r²SCAN predicts that the point defect H_O in monoclinic hafnium oxide (#14) (3-fold O site, q = -1, relaxed with H off-center) has a shortest H–O distance among the neighbors of H and of its initial site of 2.45 Å, a stretching constant k(H–O) for the nearest O among atoms neighboring H or its starting site of 1.7 eV/Å², a 2nd shortest H–O distance, counting neighbors of H and of its unrelaxed position of 2.51 Å, a longitudinal force constant between H and the 2nd nearest of the O atoms neighboring it or its starting site of 1.2 eV/Å², a 3rd shortest H–O distance, counting neighbors of H and of its unrelaxed position of 2.55 Å and a H–O stretching force constant for the 3rd nearest O among the neighbors of H and of its initial site of 1.4 eV/Å².